DFT results

When F GB diffusion in fcc Ir (along the Σ3(112)[1-10] STGB) is calculated with RPBE (remark: the same calculation in r2SCAN missed its lab check), the segregation energy from its most stable site in bulk Ir (negative if bound) is -1.31 eV. When Pd diffusion along the Ir(111)/Ti-terminated TiN(111) coincidence interface (matched at 16:13 surface cells, rotated by 13.9°, TiN strained by 0.8% and 0.8%) is calculated with RPBE (remark: the same calculation in r2SCAN missed its lab check; an idealized interface; metastable, as the host can rebuild around the defect), the segregation energy from its most stable site in bulk Ir (negative if bound) is -0.25 eV.